First-principles data

r2SCAN+rVV10 shifted to the HSE06 gap gives TlErIn₂Br₆ [No. 146] (remark: 4f levels left out) an onset of direct absorption at 1 per μm of 3.65 eV, a calculated onset above band gap of 0.09 eV, an onset of direct absorption at 10 per μm of 3.93 eV, a direct absorption at 589 nm of 0.00 per μm and an efficiency of an ideal solar cell 0.5 μm thick by direct absorption of 0.7 %.
r2SCAN shifted to the HSE06 gap gives SrAs₂O₆ [No. 193] an onset of direct absorption at 1 per μm of 6.04 eV, a calculated onset above band gap of 0.47 eV, an onset of direct absorption at 10 per μm of 6.47 eV, a direct absorption at 589 nm of 0.00 per μm and an efficiency of an ideal solar cell 0.5 μm thick by direct absorption of 0.0 %.
r2SCAN shifted to the HSE06 gap with spin–orbit coupling gives BiTiO₃Cl [No. 12] an onset of direct absorption at 1 per μm of 3.83 eV, a calculated onset above band gap of 0.20 eV, an onset of direct absorption at 10 per μm of 3.98 eV, a direct absorption at 589 nm of 0.00 per μm and an efficiency of an ideal solar cell 0.5 μm thick by direct absorption of 0.2 %.
r2SCAN shifted to the HSE06 gap predicts that LaLuO3 [R-3c] has an onset of direct absorption at 1 per μm of 5.89 eV, a calculated onset above band gap of 0.24 eV, an onset of direct absorption at 10 per μm of 6.09 eV, a direct absorption at 589 nm of 0.00 per μm and an efficiency of an ideal solar cell 0.5 μm thick by direct absorption of 0.0 %.
r2SCAN+U shifted to the HSE06 gap gives FrMn(SeO₄)₂ [No. 12] an onset of direct absorption at 1 per μm of 3.73 eV, a calculated onset above band gap of 0.94 eV, an onset of direct absorption at 10 per μm of 3.79 eV, a direct absorption at 589 nm of 0.00 per μm and an efficiency of an ideal solar cell 0.5 μm thick by direct absorption of 0.5 %.
r2SCAN shifted to the HSE06 gap predicts that KLi₆TaO₆ [No. 166] has an onset of direct absorption at 1 per μm of 6.52 eV, a calculated onset above band gap of 0.33 eV, an onset of direct absorption at 10 per μm of 6.64 eV, a direct absorption at 589 nm of 0.00 per μm and an efficiency of an ideal solar cell 0.5 μm thick by direct absorption of 0.0 %.
r2SCAN+rVV10 shifted to the HSE06 gap gives NaCaNpBr₆ [No. 163] an onset of direct absorption at 1 per μm of 4.69 eV, a calculated onset above band gap of 0.98 eV, an onset of direct absorption at 10 per μm of 4.88 eV, a direct absorption at 589 nm of 0.00 per μm and an efficiency of an ideal solar cell 0.5 μm thick by direct absorption of 0.1 %.
r2SCAN shifted to the HSE06 gap predicts that SrCa₂MgF₈ [No. 10] has an onset of direct absorption at 1 per μm of 9.12 eV, a calculated onset above band gap of 0.26 eV, an onset of direct absorption at 10 per μm of 9.82 eV, a direct absorption at 589 nm of 0.00 per μm and an efficiency of an ideal solar cell 0.5 μm thick by direct absorption of 0.0 %.
r2SCAN shifted to the HSE06 gap predicts that SrZnNpO5 [C2/c] has an onset of direct absorption at 1 per μm of 4.35 eV, a calculated onset above band gap of 0.70 eV, an onset of direct absorption at 10 per μm of 4.49 eV, a direct absorption at 589 nm of 0.00 per μm and an efficiency of an ideal solar cell 0.5 μm thick by direct absorption of 0.1 %.
r2SCAN shifted to the HSE06 gap gives K₉Eu₃Si₁₂O₃₂F₂ [No. 2] an onset of direct absorption at 1 per μm of 4.07 eV, a calculated onset above band gap of 0.00 eV, an onset of direct absorption at 10 per μm of 9.78 eV, a direct absorption at 589 nm of 0.00 per μm and an efficiency of an ideal solar cell 0.5 μm thick by direct absorption of 0.0 %.
r2SCAN shifted to the HSE06 gap predicts that monazite-type AmPO₄ has an onset of direct absorption at 1 per μm of 3.39 eV, a calculated onset above band gap of 0.06 eV, an onset of direct absorption at 10 per μm of 3.46 eV, a direct absorption at 589 nm of 0.00 per μm and an efficiency of an ideal solar cell 0.5 μm thick by direct absorption of 1.6 %.
r2SCAN shifted to the HSE06 gap gives Cs₃HSe₂O₈ [No. 15] an onset of direct absorption at 1 per μm of 6.83 eV, a calculated onset above band gap of 0.74 eV, an onset of direct absorption at 10 per μm of 7.20 eV, a direct absorption at 589 nm of 0.00 per μm and an efficiency of an ideal solar cell 0.5 μm thick by direct absorption of 0.0 %.
r2SCAN shifted to the HSE06 gap gives BaLa₇Mg₅Nb₃O₂₄ [No. 8] an onset of direct absorption at 1 per μm of 4.82 eV, a calculated onset above band gap of 0.31 eV, an onset of direct absorption at 10 per μm of 5.23 eV, a direct absorption at 589 nm of 0.00 per μm and an efficiency of an ideal solar cell 0.5 μm thick by direct absorption of 0.0 %.
r2SCAN+rVV10 shifted to the HSE06 gap predicts that C₃H₂N₆O₂ [No. 19] has an onset of direct absorption at 1 per μm of 5.09 eV, a calculated onset above band gap of 0.02 eV, an onset of direct absorption at 10 per μm of 5.38 eV, a direct absorption at 589 nm of 0.00 per μm and an efficiency of an ideal solar cell 0.5 μm thick by direct absorption of 0.0 %.
r2SCAN shifted to the HSE06 gap gives Li₃Sm₂DyS₆ [No. 12] (remark: 4f levels left out) an onset of direct absorption at 1 per μm of 3.67 eV, a calculated onset above band gap of 0.93 eV, an onset of direct absorption at 10 per μm of 3.75 eV, a direct absorption at 589 nm of 0.00 per μm and an efficiency of an ideal solar cell 0.5 μm thick by direct absorption of 0.5 %.
r2SCAN+rVV10 shifted to the HSE06 gap predicts that RbLaMgS3 [Cmcm] has an onset of direct absorption at 1 per μm of 4.04 eV, a calculated onset above band gap of 0.18 eV, an onset of direct absorption at 10 per μm of 4.34 eV, a direct absorption at 589 nm of 0.00 per μm and an efficiency of an ideal solar cell 0.5 μm thick by direct absorption of 0.0 %.
r2SCAN+U shifted to the HSE06 gap gives SrCoP₂O₇ [No. 14] an onset of direct absorption at 1 per μm of 5.00 eV, a calculated onset above band gap of 0.04 eV, an onset of direct absorption at 10 per μm of 7.03 eV, a direct absorption at 589 nm of 0.00 per μm and an efficiency of an ideal solar cell 0.5 μm thick by direct absorption of 0.0 %.
r2SCAN+rVV10 shifted to the HSE06 gap predicts that CsGeSbBr6 [P312] has an onset of direct absorption at 1 per μm of 3.63 eV, a calculated onset above band gap of 0.16 eV, an onset of direct absorption at 10 per μm of 3.76 eV, a direct absorption at 589 nm of 0.00 per μm and an efficiency of an ideal solar cell 0.5 μm thick by direct absorption of 0.9 %.
r2SCAN+rVV10 shifted to the HSE06 gap predicts that PtH₂Cl₆ [No. 15] has an onset of direct absorption at 1 per μm of 2.91 eV, a calculated onset above band gap of 0.04 eV, an onset of direct absorption at 10 per μm of 2.99 eV, a direct absorption at 589 nm of 0.00 per μm and an efficiency of an ideal solar cell 0.5 μm thick by direct absorption of 5.6 %.
r2SCAN+U shifted to the HSE06 gap gives MgMn₃O₇ [No. 148] an onset of direct absorption at 1 per μm of 3.78 eV, a calculated onset above band gap of 0.16 eV, an onset of direct absorption at 10 per μm of 3.95 eV, a direct absorption at 589 nm of 0.00 per μm and an efficiency of an ideal solar cell 0.5 μm thick by direct absorption of 0.3 %.
r2SCAN+rVV10 shifted to the HSE06 gap predicts that SrUBr₆ [No. 15] has an onset of direct absorption at 1 per μm of 3.09 eV, a calculated onset above band gap of 0.01 eV, an onset of direct absorption at 10 per μm of 5.05 eV, a direct absorption at 589 nm of 0.00 per μm and an efficiency of an ideal solar cell 0.5 μm thick by direct absorption of 0.8 %.
r2SCAN shifted to the HSE06 gap gives TlAsF₆ [No. 148] an onset of direct absorption at 1 per μm of 6.37 eV, a calculated onset above band gap of 0.12 eV, an onset of direct absorption at 10 per μm of 6.42 eV, a direct absorption at 589 nm of 0.00 per μm and an efficiency of an ideal solar cell 0.5 μm thick by direct absorption of 0.0 %.
r2SCAN+rVV10 shifted to the HSE06 gap gives C₁₄H₁₄AgN₅O₃ [No. 13] an onset of direct absorption at 1 per μm of 3.13 eV, a calculated onset above band gap of 0.16 eV, an onset of direct absorption at 10 per μm of 3.64 eV, a direct absorption at 589 nm of 0.00 per μm and an efficiency of an ideal solar cell 0.5 μm thick by direct absorption of 2.2 %.
r2SCAN+rVV10 shifted to the HSE06 gap predicts that Ca(NH3)2Br2 [C2/m] has an onset of direct absorption at 1 per μm of 5.78 eV, a calculated onset above band gap of 0.06 eV, an onset of direct absorption at 10 per μm of 6.61 eV, a direct absorption at 589 nm of 0.00 per μm and an efficiency of an ideal solar cell 0.5 μm thick by direct absorption of 0.0 %.